| compound | symmetry | theory | electron effective mass [m_0] |
|---|---|---|---|
| rhombohedral ordered Cd0.2Hg0.2Zn0.6Te | R3m | r2SCAN+D4 | 0.08 |